Calculated properties

## Pd-Pt-Sn compound Pd4Pt5Sn4 (I4/m, #87)
DFT-r2SCAN results
average interband ε₂ between 800 and 2500 nm: 39

## Ba2DyUO6 (barium dysprosium uranium oxide) (I4/m, #87)
r2SCAN+U results
heat of formation: -3.6 eV/atom

## Sr-Au-Sn compound SrAu2Sn2 (P21/m, #11)
DFT-r2SCAN results
elastic stiffness C46: -4.5 GPa

## YbNi4Ga (Cmmm)
DFT-r2SCAN results
NN Ni–Ni separation: 2.42 Å
first-neighbor distance r(Ni–Ga): 2.44 Å
first-neighbor distance r(Yb–Ni): 2.77 Å

## FrCrF4 (francium chromium fluoride) (P-62m, #189)
r2SCAN+U results
mean Bader basin volume V_Bader of Fr: 37.5 Å³
mean Bader basin volume V_Bader of Cr: 7.5 Å³
mean Bader basin volume V_Bader of F: 14.9 Å³

## Ca-Pt-Zn compound CaPtZn (P-62m, #189)
DFT-r2SCAN results
heat of formation: -0.8 eV/atom

## PbNb2O6 (lead niobium oxide) (R3, #146)
DFT-r2SCAN results
first-neighbor distance r(Nb–O): 1.82 Å
first-neighbor distance r(Pb–O): 2.30 Å

## Na2VOF5 (P1, #1)
DFT-r2SCAN results
principal component of the electric field gradient at the vanadium site: -8.93 ×10²¹ V/m²
quadrupole asymmetry parameter for vanadium: 0.15
magnitude of the V quadrupole coupling constant: 11.2 MHz
frequency of the uppermost V NQR line: 2.40 MHz
principal component of the electric field gradient at the oxygen site: -3.19 ×10²¹ V/m²
quadrupole asymmetry parameter for oxygen: 0.13

## Rb3Pb2CeS6 (rubidium lead cerium sulfide) (C2/m, #12)
r2SCAN+rVV10 results
calculated band gap E_g: 0.0 eV

## Ba-Sr-Ag compound Ba5Sr2Ag (Pbam, #55)
DFT-r2SCAN results
heat of formation: 0.0 eV/atom

## MgPdIr2O6 (magnesium palladium iridium oxide) (Cmmm, #65)
DFT-r2SCAN results
bare Drude plasma energy: 1.86 eV
lowest bare plasma energy over all polarisations: 1.30 eV
lowest plasmon energy: 10.80 eV
total solar absorptance of an opaque surface: 73 %
daylight transmittance of a 10 nm film: 71 %
spectral width of the hyperbolic regime: 0.07 eV

## Mo2Ru5SiB2 (P4/mbm)
DFT-r2SCAN results
bare Drude plasma energy: 3.55 eV
lowest bare plasma energy over all polarisations: 2.49 eV
total solar absorptance of an opaque surface: 43 %
daylight transmittance of a 10 nm film: 15 %
spectral width of the hyperbolic regime: 0.07 eV
average interband ε₂ between 800 and 2500 nm: 27

## PbBrF (P4/nmm)
DFT-r2SCAN results
bulk/shear modulus ratio: 2.25
longitudinal elastic wave velocity (v_l): 2.85 km s⁻¹
transverse wave speed c_T: 1.51 km s⁻¹
Debye sound velocity v_D: 1.69 km s⁻¹
Θ_D: 178 K
κ_min: 0.41 W/(m K)

## Ba3B2S6 (C2/m, #12)
r2SCAN+rVV10 results
mean Bader charge on barium atoms: 1.51 e
mean Bader charge on boron atoms: 1.73 e
mean Bader charge on sulfur atoms: -1.33 e

## PbPuV2O8 (C2/m)
r2SCAN shifted to the HSE06 gap results
real part of the refractive index for E ∥ b at 589 nm: 2.06
RI at 589 nm (along a): 2.09
refractive index for 589 nm light polarised parallel to the c-axis: 2.17

## In2CrF6 (indium chromium fluoride) (P-1, #2)
r2SCAN+U results
n(In 5s) per atom summed over filled states: 0.8
DOS-weighted average of E − E_VBM over occupied In 5s states: -5.45 eV
n(In 5p) per atom summed over filled states: 0.8
DOS-weighted average of E − E_VBM over occupied In 5p states: -5.16 eV
n(Cr 3d) per atom summed over filled states: 4.3
DOS-weighted average of E − E_VBM over occupied Cr 3d states: -1.43 eV